First-principles data

We ran HSE06 ΔSCF on r2SCAN+rVV10 geometries on an N atom (in C12H30N4W; bonded to 2 C and W, and to Hf of the surface; N-C 1.47 Å, N-W 2.14 Å, N-surface Hf 2.43 Å) of reacted W(NtBu)2(NMe2)2 (turned into C12H31N4OW (with OH from the slab, on Hf and O)) on OH-terminated m-HfO2(-111) (terminal OH: 2.3 nm⁻², bridging OH: 2.3 nm⁻²) (adsorption density 0.57 nm⁻²) (remark: not checked against measurements; other products may be lower) and found that its ΔEB(N 1s) w.r.t. N bonded to 2 C and W in gas-phase W(NtBu)2(NMe2)2 is 0.08 eV.

We ran r2SCAN+rVV10 on Mg:ZrO2, tetragonal P42/nmc, 3.12% cation-site substitution with 1.56% compensating and 3.12% additional uncompensated O-site vacancies (zero pressure, one Zr31MgO61 SQS) and found that its mass density ρ is 5.963 g/cc and its effective polar phonon frequency is 211 cm^-1.

We ran optB88-vdW//rev-vdW-DF2 on the reaction Al(CH3CH(CH2)CH3)Cl* → AlCl* + CH3CH(CH2)CH3* on Al-terminated NiAl(100) (remark: the same calculation in rev-vdW-DF2 missed its lab check; the saddle has no imaginary mode on a rigid slab; the barrier may be too low, as DFT didn't follow the whole path) and found that its Ea from the adsorbed reactant is 0.34 eV.

When Al(CH3CH(CH2)CH3)2Cp adsorbed on Al/Ru-terminated RuAl(110) is calculated with r2SCAN+rVV10//rev-vdW-DF2 (remark: the same calculation in rev-vdW-DF2 missed its lab check on binding energies; an adsorbate's ring lies on the surface, and has nearly left its metal; the slab's lower magnetic state isn't used), the ΔG of adsorption at 200 °C and a pressure of 10 Pa, harmonic adsorbate model is -2.28 eV, the ΔG of adsorption at 300 °C and a pressure of 10 Pa, harmonic adsorbate model is -1.92 eV and the ΔG of adsorption at 400 °C and a pressure of 10 Pa, harmonic adsorbate model is -1.56 eV.